Task: estimate the PBEsol+DMFT result for the (0 1 0) surface plane of BiMnO4 (space group #65) (10.1-Å-thick slab).
Answer: maximum PM-phase persistent d-shell moment 3.067 Bohr magnetons and maximum instantaneous local moment of a d shell 3.243 Bohr magnetons

Q: What does PBEsol+DMFT give for the V_Cu (q = 0) defect in Cu2MnS4Zr (space group #42) (32 atoms per supercell)?
A: The maximum PM-phase persistent d-shell moment is 4.590 Bohr magnetons and the maximum instantaneous local moment of a d shell is 4.639 Bohr magnetons.

Q: What does PBEsol+DMFT give for Ni substituting for Mn in MnRh2Ga (space group Fm-3m) (12.5% Ni)?
A: The maximum PM-phase persistent d-shell moment is 3.920 Bohr magnetons and the maximum instantaneous local moment of a d shell is 4.033 Bohr magnetons.

Q: What does PBEsol+DMFT give for the N_O defect (site 4 of 4) in Ba2Nb5O9 (space group #123) (1-in-18 replacement)?
A: The maximum PM-phase persistent d-shell moment is 0.150 Bohr magnetons and the maximum instantaneous local moment of a d shell is 1.563 Bohr magnetons.

Task: estimate the PBEsol+DMFT result for CrMn2Pt (space group P4/mmm).
Answer: maximum PM-phase persistent d-shell moment 1.585 Bohr magnetons and maximum instantaneous local moment of a d shell 2.569 Bohr magnetons

Q: What does PBEsol+DMFT give for the V_O (q = 0) defect in CaO6Ru2 (space group #162) (27 atoms per supercell)?
A: The maximum PM-phase persistent d-shell moment is 2.125 Bohr magnetons and the maximum instantaneous local moment of a d shell is 2.513 Bohr magnetons.

Task: estimate the PBEsol+DMFT result for the (1 0 0) surface plane of Ge2Nb3 (space group #127) (3.4-Å-thick slab).
Answer: maximum PM-phase persistent d-shell moment 0.403 Bohr magnetons, maximum instantaneous local moment of a d shell 1.809 Bohr magnetons and ratio of the quasiparticle effective mass to the band mass 1.231

Q: What does PBEsol+DMFT give for a (0001) surface slab of Ti2W3 (around 9 Å thick, {111} surface in the parent cubic setting)?
A: The maximum PM-phase persistent d-shell moment is 0.324 Bohr magnetons, the maximum instantaneous local moment of a d shell is 1.661 Bohr magnetons and the ratio of the quasiparticle effective mass to the band mass is 1.155.

Task: estimate the PBEsol+DMFT result for Ba3Ni2O6Zn (space group #5).
Answer: maximum PM-phase persistent d-shell moment 1.877 Bohr magnetons and maximum instantaneous local moment of a d shell 1.914 Bohr magnetons

Q: What does PBEsol+DMFT give for the Co_Ga defect in hexagonal gallium nitride (1-in-18 replacement)?
A: The maximum PM-phase persistent d-shell moment is 3.614 Bohr magnetons and the maximum instantaneous local moment of a d shell is 3.663 Bohr magnetons.

Q: What does PBEsol+DMFT give for the Bi_Mg defect in geikielite (magnesium titanate) (1-in-8 replacement)?
A: The maximum PM-phase persistent d-shell moment is 0.813 Bohr magnetons and the maximum instantaneous local moment of a d shell is 1.367 Bohr magnetons.

Task: estimate the PBEsol+DMFT result for the Nb_Fe defect in L21 Co2FeSi (1-in-8 replacement).
Answer: maximum PM-phase persistent d-shell moment 2.521 Bohr magnetons and maximum instantaneous local moment of a d shell 2.724 Bohr magnetons

Q: What does PBEsol+DMFT give for Mg2Ni3O8 (space group #12)?
A: The maximum PM-phase persistent d-shell moment is 0.031 Bohr magnetons and the maximum instantaneous local moment of a d shell is 1.176 Bohr magnetons.

Q: What does PBEsol+DMFT give for Nb5Sn2W (space group #115)?
A: The maximum PM-phase persistent d-shell moment is 0.122 Bohr magnetons, the maximum instantaneous local moment of a d shell is 1.738 Bohr magnetons and the ratio of the quasiparticle effective mass to the band mass is 1.103.

Task: estimate the PBEsol+DMFT result for CrFeP4RhRu (space group #6).
Answer: maximum PM-phase persistent d-shell moment 0.496 Bohr magnetons, maximum instantaneous local moment of a d shell 1.915 Bohr magnetons and ratio of the quasiparticle effective mass to the band mass 1.489

Task: estimate the PBEsol+DMFT result for the V_Sc (q = 0) defect in Al3MnSc3Si2 (space group #157) (27 atoms per supercell) (remark: not the ground state).
Answer: maximum PM-phase persistent d-shell moment 2.864 Bohr magnetons and maximum instantaneous local moment of a d shell 3.124 Bohr magnetons

Task: estimate the PBEsol+DMFT result for a neutral Co vacancy (next to 8 Co and 4 Ni) in Co5Ni4 (space group I4/mmm) (27-atom cell).
Answer: maximum PM-phase persistent d-shell moment 1.025 Bohr magnetons and maximum instantaneous local moment of a d shell 1.682 Bohr magnetons

Task: estimate the PBEsol+DMFT result for the (1 1 0) surface plane of Co2PdSc3 (space group #123) (4.4-Å-thick slab).
Answer: maximum PM-phase persistent d-shell moment 0.310 Bohr magnetons, maximum instantaneous local moment of a d shell 1.439 Bohr magnetons and ratio of the quasiparticle effective mass to the band mass 1.282

Q: What does PBEsol+DMFT give for C3N3Nb2W4 (space group #156)?
A: The maximum PM-phase persistent d-shell moment is 0.090 Bohr magnetons and the maximum instantaneous local moment of a d shell is 1.653 Bohr magnetons.

Task: estimate the PBEsol+DMFT result for CrIr6V (space group #187).
Answer: maximum PM-phase persistent d-shell moment 0.348 Bohr magnetons and maximum instantaneous local moment of a d shell 2.062 Bohr magnetons

Q: What does PBEsol+DMFT give for Ba3Fe2O5Te (space group #123) (remark: not the ground state)?
A: The maximum PM-phase persistent d-shell moment is 4.688 Bohr magnetons and the maximum instantaneous local moment of a d shell is 4.717 Bohr magnetons.

Task: estimate the PBEsol+DMFT result for Ca2CuRuZn6 (space group #12).
Answer: maximum PM-phase persistent d-shell moment 0.076 Bohr magnetons, maximum instantaneous local moment of a d shell 1.285 Bohr magnetons and ratio of the quasiparticle effective mass to the band mass 1.050

Task: estimate the PBEsol+DMFT result for the (0 0 1) surface plane of IrNb8 (space group #69) (13.7-Å-thick slab).
Answer: maximum PM-phase persistent d-shell moment 0.125 Bohr magnetons, maximum instantaneous local moment of a d shell 1.769 Bohr magnetons and ratio of the quasiparticle effective mass to the band mass 1.111

Q: What does PBEsol+DMFT give for the (1 0 0) surface plane of Al4FeGe2Sc2 (space group #139) (6.0-Å-thick slab)?
A: The maximum PM-phase persistent d-shell moment is 0.692 Bohr magnetons, the maximum instantaneous local moment of a d shell is 1.818 Bohr magnetons and the ratio of the quasiparticle effective mass to the band mass is 1.321.

Task: estimate the PBEsol+DMFT result for the (1 1 0) surface plane of FeMnNi3Pt (space group #99) (3.7-Å-thick slab).
Answer: maximum PM-phase persistent d-shell moment 3.955 Bohr magnetons and maximum instantaneous local moment of a d shell 4.037 Bohr magnetons

Q: What does PBEsol+DMFT give for P3V5 (space group #193)?
A: The maximum PM-phase persistent d-shell moment is 0.317 Bohr magnetons and the maximum instantaneous local moment of a d shell is 1.910 Bohr magnetons.

Task: estimate the PBEsol+DMFT result for Ge substituting for Al in MnAl (space group Pm-3m) (1 in 16).
Answer: maximum PM-phase persistent d-shell moment 2.470 Bohr magnetons and maximum instantaneous local moment of a d shell 2.911 Bohr magnetons

Task: estimate the PBEsol+DMFT result for the Li_Ti (q = 0) defect (6-fold site) in FeLiO6Ti2 (space group #146) (40 atoms per supercell) (remark: not the ground state).
Answer: maximum PM-phase persistent d-shell moment 4.340 Bohr magnetons and maximum instantaneous local moment of a d shell 4.412 Bohr magnetons

Task: estimate the PBEsol+DMFT result for the Cl_Br defect in Br6CsMnSc (space group #149) (x_Cl = 5.56%).
Answer: maximum PM-phase persistent d-shell moment 4.875 Bohr magnetons and maximum instantaneous local moment of a d shell 4.887 Bohr magnetons

Q: What does PBEsol+DMFT give for a (100) surface slab of C5Ta2Zr3 (approximately 14 Å thick, {211} in cubic notation, with chromium replacing the outermost tantalum)?
A: The maximum PM-phase persistent d-shell moment is 1.448 Bohr magnetons and the maximum instantaneous local moment of a d shell is 2.327 Bohr magnetons.

Task: estimate the PBEsol+DMFT result for FeP2Ru (space group #26).
Answer: maximum PM-phase persistent d-shell moment 0.259 Bohr magnetons, maximum instantaneous local moment of a d shell 1.642 Bohr magnetons and ratio of the quasiparticle effective mass to the band mass 1.368

Q: What does PBEsol+DMFT give for K2VBr6 (space group Fm-3m)?
A: The maximum PM-phase persistent d-shell moment is 1.125 Bohr magnetons and the maximum instantaneous local moment of a d shell is 1.756 Bohr magnetons.